First-principles data

splitting of chemisorbed Ta(CH3)2Cl2 into adsorbed Ta(CH3)2Cl and a chlorine adatom on Al-terminated Al3Ta(110) was studied in rev-vdW-DF2, where its transition-state Ta–Cl bond length for the bond being broken equals 3.44 angstrom, its abs(ν_imag) at the TS, rigid slab equals 82 1/cm, its Bader charge on the adsorbate in the transition state (net) equals -2.25 e and its ZPE difference between transition state and initial state equals -0.02 eV.
the formation of [Ti(SO4)2(H2O)4] from [TiO(SO4)(H2O)4], HSO4⁻ and H⁺ in aqueous solution with release of H2O (ligand, in any protonation state: sulfate) was studied in PBE0-D3(BJ)/SMD//B3LYP-D4 with 12 explicit outer waters (remark: not checked against measurements, and ωB97M-V/SMD's mean absolute error on binding constants is 1.8 log units), where its log K at 25 °C equals -5.1.
A N-on-C substitution next to an O interstitial in 4H-SiC (4H polytype, charge -1, Cs symmetry, local vibrational mode: the 2nd highest of 2 found about its light atoms, mostly of atoms other than the defect's O and N, in a phonon gap) was studied in PBEsol at r²SCAN's lattice (remark: its lab check passed, but had no case like this; further local modes may be missing), where its harmonic frequency ω equals 652 1/cm.
Ti on C's site in C (Fd-3m) (charge -1, spin 1/2, about D2d symmetry, nucleus: C with 3 C at 1.49 Å and 1 Ti at 1.85 Å, 1.85 Å from the atom with the most spin, mean of 4 alike) was studied in r²SCAN on HSE06 geometries (remark: in a test radical the isotropic part was over 25% off the all-electron value), where its isotropic ¹³C hyperfine coupling constant equals -10.3 MHz and its ¹³C anisotropic hyperfine parameter b (A∥ = a + 2b) equals 0.89 MHz.
A free-standing (001) slab, 0.6 nm thick, of platinum silicide PtSi (Pnma) (8 atomic layers, both faces Si-terminated and cut 0.66 Å above the next Pt layer, 300 K, current along [010]) was studied in RPBE on rescaled r²SCAN geometries (remark: not checked against measurements), where its ballistic conductance per unit width G/W equals 6.66 G₀/nm, its Sharvin conductance per unit cross section GSh/A equals 0.857 ×10¹⁵ S/m², its (G_bal/A)/(G_bal/A)_bulk equals 2.02 and its σ/σ_bulk in the constant relaxation time approximation with τ = τ_bulk equals 1.80.
an O vacancy with 2 N in place of 2 O beside it near the interface of amorphous HfO2 on amorphous In3GaZn2O8 (0.5 Å into the amorphous In3GaZn2O8 from interface 1) was studied in HISS (remark: one site in one model; a lower structure may be missing; the defect moves or rebonds away from this site; a nearby site is lower; a lower state of another sort isn't counted; not checked against measurements), where its passivation reaction energy (exothermic negative), chemical potentials from N2 and O2 molecules, Fermi level at midgap of amorphous In3GaZn2O8 equals 5.69 eV.
Within r²SCAN+rVV10, the band of the antisymmetric Hf-O stretch of O bonded to two Hf (mixed with the antisymmetric Hf-O stretch of O bonded to three Hf; one mode per cell) at the reacting site after the step O-H* + O-HfCl3* → (O)2HfCl2* + HCl (earlier: HfCl4 binds at O-H and loses Cl as HCl) on hydroxylated m-HfO2(-111) with 2.3 terminal and 2.3 bridging OH groups per nm² (1.3 nm² cell) (remark: not checked against measurements; the product may have lower forms) is found to have an IIR per cell (E ⊥ surface) of 170 km/mol.
Within transition-state theory on optB88-vdW//r²SCAN+rVV10, the reaction [C4H7O]* + Mo(CO)6 → [C4H7O]Mo(CO)5* + CO at a full inhibitor layer of butanal (bound by butanal → C4H7O* + ½ H2; 5.9 per nm²), less one molecule per cell, on clean Mo(110) (1.54 nm² cell, gas at 10 Pa) (remark: not checked against measurements; a higher saddle may lie on the way; an unconfirmed saddle; the separated products may be too high; with estimated vibrations) is found to have a common logarithm of the net per-site reaction rate in s⁻¹ at 150 °C, competition from other reactions ignored of -26.5, a common logarithm of the net per-site reaction rate in s⁻¹ at 250 °C, competition from other reactions ignored of -22.1 and a common logarithm of the net per-site reaction rate in s⁻¹ at 350 °C, competition from other reactions ignored of -19.1.
Within HSE, a Si-on-Zr substitution in monoclinic ZrO2 (net spin 1 μB at charge +1 and 0 μB at charge 0, in a metastable form at charge +1) (remark: the host also self-traps holes; such energies were too low in their lab check) is found to have a vertical absorption energy for exciting a valence band electron to the defect at charge +1 of 2.29 eV.
The etch step (*O)3SiCl + HF(g) → (*O)3SiF + HCl(g) (HF replacing Cl) on α-cristobalite SiO2(101) with 4.9 Cl per nm² (1.63 nm² cell) was studied in transition-state theory on HSE06-D3(BJ)//r²SCAN+rVV10 with a CCSD(T) cluster correction (remark: r2SCAN+rVV10 missed its lab check on barriers), where its log10 reaction rate (s⁻¹ per free site, from gas, 1 Torr, 25 °C) equals -20.3, its log10 reaction rate (s⁻¹ per free site, from gas, 1 Torr, 250 °C) equals -10.5, its log10 reaction rate (s⁻¹ per free site, from gas, 1 Torr, 600 °C) equals -5.2 and its log10 of the elementary-step rate constant in s⁻¹ from the adsorbed state at T = 25 °C equals -13.4.
Within ωB97M-V//ωB97X-D3(BJ), the gas-phase dissociation RhH(PF3) → RhH + PF3 (remark: not checked against measurements) is found to have a ΔE_diss(0 K) of 1.91 eV.
Within scalar-relativistic r²SCAN, an isolated pair of neutral Na and Mo atoms (lowest electronic state found, spin-unrestricted) (remark: spin-contaminated, so the true ground state's may differ) is found to have a number of excess majority-spin electrons at a distance of 1.8 Å of 5, a number of excess majority-spin electrons at a distance of 2 Å of 5, a number of excess majority-spin electrons at a distance of 2.2 Å of 5, a number of excess majority-spin electrons at a distance of 2.4 Å of 5 and a number of excess majority-spin electrons at a distance of 2.6 Å of 5.
a vacancy of O at the 180° domain wall on (100) in polar orthorhombic (Pca21) Hf0.5Zr0.5O2 (with the tetragonal pattern kept and the polar layers in register, cations ordered in planes that alternate along c, charge +2, defect at (0.25, 0.75, 0.25) of the non-polar parent's cell, 3-fold O site, one defect per 51 Å² of wall) was studied in PBEsol on r²SCAN+rVV10 geometries (remark: not checked against measurements; the defect changes its form as the wall passes; a layer can be half reversed, so the wall's places are only nominal; the periodic cell distorts the wall's potential step; the wall slides freely from some places; the fixed cell favours places midway through a step; uncorrected for its images' field, which can attract the wall), where its binding energy between defect and domain wall, Eb > 0 for attraction equals 0.701 eV.
Within LDA on r²SCAN+rVV10 geometries, an unsupported (100) thin film of I41/amd anatase TiO2 with a thickness of 8 metal-atom layers (2×1 cell, with 4 H2O taken up on each face per 72 Å² cell) (remark: the same calculation in r2SCAN+rVV10 missed its lab check) is found to have a surface energy per unit area (mean of both faces, relative to the crystal and free H2O at 0 K) of -0.3 J m-2 and a [E(slab + n H2O) − E(bare slab) − n E(H2O)]/n of -1.299 eV.
Within GGA-PBEsol, fluorite-type PtGa2 (Fm-3m) (remark: not checked against measurements) is found to have a ρ₀λ product (constant mean free path approximation) of 8.08 ×10⁻¹⁶ Ω m².
The reaction Sr-O + H2O → Sr-OH + H-O of one molecule with one Sr-O bond in a-SrTiO3 (at one 2.65 Å bond picked as typical, with the attacked Sr bonded to 7 O, and the leaving O to 1 Ti and 3 Sr at angles of 101°, 116° and 125° to the bond) was studied in r²SCAN on r²SCAN+rVV10 geometries (remark: barely checked against measurements; a learned potential made the glass; other bonds change too; probably about 0.2 eV too low, to judge by coupled cluster on molecules; the search is unsure in glasses with a metal; next to no barrier is left with zero-point energy; a higher saddle may lie on the way), where its activation energy Ea from the lowest-energy pre-reaction state at the bond equals 0.02 eV.
Within optB88-vdW//rev-vdW-DF2, the reaction 5 TaF5(g) + 37/4 SiHCl3(g) + 37/4 H2(g) → Ta5Si3(s) + 25/4 SiF4(g) + 111/4 HCl(g) (remark: this method missed its lab check, putting depositions too far uphill) is found to have a ΔE_elec of reaction of 13.51 eV, a thermodynamic driving force as ΔG of reaction at 200 °C, each gas at 1 bar of 7.47 eV, a thermodynamic driving force as ΔG of reaction at 300 °C, each gas at 1 bar of 6.21 eV and a thermodynamic driving force as ΔG of reaction at 400 °C, each gas at 1 bar of 4.97 eV.
Within CCSD(T)//PBE0-D3(BJ), the gas-phase reaction W(OMe)6 → WH(OMe)5 + HCHO (remark: not checked against measurements) is found to have a reaction enthalpy change, ΔH_rxn (298 K) of 187.3 kJ/mol.
Within ωB97M-V//ωB97X-D3(BJ), the gas-phase reaction MoOF4 + Si(NH2)4 → Mo(OSi(NH2)3)(NH2)F4 (second reactant: a molecular model of an amino group; surface modeled: silicon nitride) (remark: not checked against measurements) is found to have an enthalpy change from reactants to products at 298 K of -30.2 kJ/mol, a ΔG of reaction at 100 °C and 1 bar of 29.3 kJ/mol, a ΔG of reaction at 200 °C and 1 bar of 46.0 kJ/mol, a ΔG of reaction at 300 °C and 1 bar of 62.7 kJ/mol and a ΔG of reaction at 400 °C and 1 bar of 79.3 kJ/mol.
O2 on Ir(211) was studied in optB88-vdW//rev-vdW-DF2 (remark: the same calculation in rev-vdW-DF2 missed its lab check), where its ΔE_ads (negative for stable adsorption) equals -2.58 eV and its ΔE_form (ref. H2O(g) and H2(g)) equals 2.19 eV.
Within B2GP-PLYP-D3(BJ)//ωB97X-D3(BJ), the gas-phase dissociative ionization e⁻ + GeMe3(OAc) → GeMe3 + OAc⁺ (rearranged) + 2 e⁻ (remark: not checked against measurements) is found to have a thermochemical threshold at 0 K of 12.09 eV.
Within GGA-PBEsol, a (001)-oriented SrTiO3/LaAlO3 perovskite superlattice (1 and 1 cation planes in turn, stress-free, space group P4bm, pseudocubic axes a ≤ b) (remark: the same calculation in r2SCAN+rVV10 missed its lab check; omits the quantum motion that keeps real SrTiO3 non-polar) is found to have a soft phonon frequency for polarization along a of 118 1/cm, a soft-mode frequency ωs in the b direction of 118 1/cm, a c-axis soft-mode frequency of 178 1/cm, a fraction of the a-axis ionic permittivity due to the soft mode of 0.14, a proportion of the ionic dielectric response along b arising from the soft phonon of 0.14 and a soft-mode share of the c-axis lattice permittivity of 0.36.
interstitial N at the coincidence interface of Si-terminated CoSi2(111) with β-Si3N4(0001) (most stable site, one solute atom per 0.49 nm², matched at 4:1 surface cells, rotated by 0°, Si3N4 strained by -1.2% and -1.2%) was studied in r²SCAN (remark: an idealized interface, with no sites tried inside the Si3N4), where its shortest N-Si distance from the solute equals 1.65 angstrom, its shortest N-Co distance from the solute equals 1.92 angstrom, its net atomic charge of the N solute (Bader) equals -2.12 e, its Hirshfeld spin moment of the N solute equals 0.00 μ_B and its atomic volume of the N solute (Voronoi) equals 11.2 Å3.
Within r²SCAN-D4//ωB97X-D3(BJ), the process GeH2F2(g) + e⁻ → GeH2F(g) + F⁺(g) + 2e⁻ (remark: not checked against measurements) is found to have a thermochemical threshold at 0 K of 22.97 eV.
Within r²SCAN-D4//ωB97X-D3(BJ), the gas-phase dissociative electron attachment e⁻ + TiCpMe2 → TiCpMe⁻ + CH3 (remark: not checked against measurements; a ground state's spin is unsure) is found to have a thermochemical threshold at 0 K of 1.97 eV.
A P-on-O substitution in zinc indium gallium oxide ZnInGaO4 (R3m) (ordered model, (3 Ga + 1 Zn)-coordinated O site, charge +1, P relaxed off the site, no free-carrier scattering, 1e20 defects/cm³) was studied in PBEsol (partly with r²SCAN force constants) + T-matrix and Boltzmann transport (remark: the same calculation in r2SCAN missed its lab check on dopants that give free carriers; the defect's scattering is probably a little low; the real, disordered material conducts heat much less well), where its 300 K lattice thermal conductivity k⊥c equals 18.7 W/(m·K) and its lattice thermal conductivity along the c axis at room temperature equals 15.3 W/(m·K).
the surface step N2H4* + Cl* → NH2NH* + HCl* on an Rh(111) slab carrying 4.0 preadsorbed Cl atoms per nm² (1.01 nm² cell) was studied in optB88-vdW//rev-vdW-DF2 (remark: the same calculation in rev-vdW-DF2 missed its lab check on clean surfaces' barriers), where its activation barrier from reactants adsorbed at infinite separation equals 1.26 eV and its ETS(covered) − ETS(clean), both relative to the gas phase equals 0.04 eV.
Within LC-ωPBE-D3(BJ)/SMD//B3LYP-D4, the aqueous cleavage of the Ge-Ge bond of GeH(OH)2-GeH3 (a cluster model of germanium) by HF2⁻ (3 further explicit waters, etchant at 1 mol/L, associative path) (remark: this method missed its lab check) is found to have a Gibbs free energy of the product complex relative to the separated reactants at 25 °C of -3.6 kJ/mol.
A Cr-on-B substitution in zinc-blende BP (charge +1, 2 unpaired electrons, no free-carrier scattering, 1e20 defects/cm³) was studied in r²SCAN + T-matrix and Boltzmann transport (remark: this method missed its lab check on dopants that give free carriers; leaves out scattering by the defect's spin or reorientation), where its mean inverse phonon lifetime at 1.5 THz from the defect mass difference alone equals 0.065 ns⁻¹, its mean inverse phonon lifetime at 2 THz from the defect mass difference alone equals 0.22 ns⁻¹, its mean inverse phonon lifetime at 3 THz from the defect mass difference alone equals 1.4 ns⁻¹, its mean inverse phonon lifetime at 4 THz from the defect mass difference alone equals 6.8 ns⁻¹, its mean inverse phonon lifetime at 6 THz from the defect mass difference alone equals 130 ns⁻¹ and its mean inverse phonon lifetime at 8 THz from the defect mass difference alone equals 82 ns⁻¹.
the reactant complex of the gas-phase reaction Al(CH3CH(CH3)O)(CH3)2 + SiF(OH)(OSiH3)2 → Al(OSiF(OSiH3)2)(CH3CH(CH3)O)(CH3) + CH4 (singlet; second reactant: a molecular model of a silanol beside a fluoride; surface modeled: silica) was studied in PW6B95-D3(BJ)//ωB97X-D3(BJ) (remark: not checked against measurements), where its H − H(separated reactants) at 298 K equals -98.0 kJ/mol.
Within r²SCAN+rVV10 + transition-state theory with a kT/h prefactor, an O vacancy near the interface of amorphous SiO2 on amorphous InGaZnO4 (model 2) (1.2 Å into the amorphous InGaZnO4 from interface 1, total charge 0, reaction: the O vacancy + H2 → 2 H on its cations) (remark: one path at one site in one model; the products have a lower arrangement; not checked against measurements) is found to have a log10(k_reverse [s⁻¹]) at 125 °C, incl. ZPE of 3.8 and a log10(k_reverse [s⁻¹]) at 400 °C, incl. ZPE of 7.7.
Within LC-ωPBE-D3(BJ)/SMD//B3LYP-D4 with no outer waters, the aqueous equilibrium [Bi(NH3)3(H2O)3]³⁺ + NH3 + H2O ⇌ [Bi(NH3)4(H2O)4]³⁺ (remark: the same calculation in ωB97M-V/SMD missed its lab check; the method's mean absolute error on like measurements is 8.8 log units) is found to have a log K for binding at 25 °C of 1.8.